With MACE-MPA-0 (machine-learned potential), we obtain for Zn4O3Se [I-42m] a G_VRH of 35.67 GPa, an E_Hill of 95.93 GPa, a C11 of 132.2 GPa, a C12 of 91.03 GPa, a C13 of 88.68 GPa and a C33 of 125.6 GPa.

Calculations on NbRu5Si4 [#123] with optB88-vdW yield a density of states N(E) averaged over approximately E_F ± 0.2 eV of 0.387 states/eV per atom.